Computed values

With MACE-MPA-0 (machine-learned potential), we obtain for tetragonal La₂Rh₄NiPdB₂ (I4/mmm, No. 139) (remark: without LO-TO splitting) a highest-frequency Γ mode without LO–TO splitting of 502 cm⁻¹. With LDA, we obtain for orthorhombic HgZn₄Se₃Te₂ (Imm2, No. 44) a formation enthalpy of -0.47 eV atom⁻¹. Calculations on rhombohedral SnSb₂S₂Te₂ (R3m, No. 160) (under uniaxial strain of +2.4% in the [11̄00] direction) with r2SCAN+rVV10 yield a lattice constant c of 39.58 Å, a theoretical density of 5.661 g/cm3, a mean NN distance of 2.814 Å, a minimum first-shell coordination distance d_min of Sn of 2.920 Å, a distance from Sn to its farthest first-shell neighbor of 3.298 Å and an average transverse strain of -0.705 %. Calculations on Ti2Pt2NiCuAl2 (P-4m2) with HSEsol yield a N(E) within ~0.2 eV of E_F of 0.382 states/eV per atom, a Voigt–Reuss–Hill shear modulus of 29.18 GPa, a VRH Young's modulus of 83.44 GPa, a stiffness matrix element C11 of 293.4 GPa, a stiffness matrix element C12 of 114.4 GPa and a stiffness matrix element C13 of 184.8 GPa. Calculations on hexagonal SrZnSi (P6₃/mmc, No. 194) (keeping the BaZnSi lattice) with TM yield a N(E) within ~0.2 eV of E_F of 0.330 states/eV per atom. Calculations on tetragonal ZnGa₂SiP₄ (I4̄2m, No. 121) with MACE-MPA-0+D3(BJ) (machine-learned potential) yield a formation enthalpy of -0.35 eV atom⁻¹. Calculations on orthorhombic CaRu₂P₂ (Fmmm, No. 69) with PBEsol (remark: doubtful: it relaxed to a cell whose proportions differ from the given one's by over 8%) yield a N(E) within ~0.4 eV of E_F of 0.324 states/eV per atom. With HSEsol, we obtain for Sc2AlN3 (P-3m1) (-0.5% biaxial strain in the (0001) plane) a theoretical VBM–CBM gap of 1.32 eV. Calculations on Ga2Si2O7 (C2/m) with TM yield an electron band mass of 0.37 m_e. Calculations on cubic Li₂MgGa (Fm3̄m, No. 225) with PBEsol yield an intrinsic resistivity at 300 K of 10.7 μΩ cm. Calculations on tetragonal Ag₂InGaTe₄ (I4̄, No. 82) with r2SCAN yield a minimum optical phonon frequency ω_min at the Γ point (imaginary modes negative) of 29.51 cm⁻¹. Calculations on tetragonal Cu₂MgGeSe₄ (I4̄2m, No. 121) with OFR2 yield a theoretical VBM–CBM gap of 0.25 eV. With MGGAC, we obtain for PbSiTeO6 (P312) an electron band mass of 0.49 m_e. With HSE06, we obtain for monoclinic SrYScTe₄ (P2/m, No. 10) (under biaxial strain of +1.6% in the (001) plane) a minimum optical phonon frequency ω_min at the Γ point (imaginary modes negative) of 47.61 cm⁻¹. Calculations on hexagonal Ti₆AgAl (P6̄m2, No. 187) with r2SCAN (remark: doubtful: the average over energy may be far from the value at the Fermi level itself, and can even change the other way) yield a N(E) within ~0.2 eV of E_F of 1.398 states/eV per atom. Calculations on LaZrGe (P4/nmm) with r2SCAN yield a N(E) within ~0.2 eV of E_F of 1.259 states/eV per atom, a direction-averaged Drude plasma frequency of 2.575 eV, a Drude plasma frequency for light polarized in the basal plane of 2.970 eV, an unscreened plasma frequency along c of 1.499 eV, a ⟨ρλ⟩ (orientational average) of 18.37 10⁻¹⁶ Ω m² and a basal-plane ρλ of 13.96 10⁻¹⁶ Ω m². With PBEsol, we obtain for Zr2VC2N (P-3m1) a N(E) within ~0.2 eV of E_F of 0.230 states/eV per atom, a Voigt–Reuss–Hill shear modulus of 190.5 GPa, a VRH Young's modulus of 461.9 GPa, a stiffness matrix element C11 of 507.9 GPa, a stiffness matrix element C12 of 142.7 GPa and a stiffness matrix element C13 of 150.8 GPa. With vdW-DF2, we obtain for cubic PtRuAl₂ (Fm3̄m, No. 225) a formation enthalpy of -0.84 eV atom⁻¹. With HSE06, we obtain for monoclinic V₄CN₃ (P2/m, No. 10) a N(E) within ~0.2 eV of E_F of 0.359 states/eV per atom. Calculations on hexagonal TiCoGe (P6̄2m, No. 189) (uniaxial strain ∥ [112̄0]: -3.6%, transverse dimensions constant) with PBEsol yield a N(E) within ~0.2 eV of E_F of 0.744 states/eV per atom, a highest spin magnetic moment among all atomic sites of 0.000 μB, an energy relative to the unstrained structure of 17.19 meV/atom and a σ_uniaxial (tensile > 0) of -12.15 GPa. Calculations on L21 Co₂FeAl (under biaxial strain of -1% in the (001) plane) with EAM (force field) (remark: without LO-TO splitting) yield a highest-frequency Γ mode without LO–TO splitting of 343 cm⁻¹. With MACE-MPA-0 (machine-learned potential), we obtain for orthorhombic NbWAl (Fmm2, No. 42) a formation enthalpy of -0.11 eV atom⁻¹. With HSE06, we obtain for hexagonal MgSn₅ (P6̄2m, No. 189) (under uniaxial strain of +2.25% in the [0001] direction) a volume per atom of 26.2 Å³/atom. Calculations on trigonal KRuF₆ (P312, No. 149) with r2SCAN yield a highest spin magnetic moment among all atomic sites of 1.843 μB.